DFT results

A Br atom (bonded to 4 Ta of the surface) of reacted HBr (split into Br (on Ta) and H (on Ta)) on bare Ta(110) surface (at a coverage of 0.81/nm²) was studied in r2SCAN+rVV10 (remark: other products may be lower), where its shortest bond length Br-Ta (to the surface) equals 2.65 Å, its longest bond length Br-Ta (to the surface) equals 3.21 Å and its height above the adsorbate-free surface's top heavy atom equals 2.0 Å.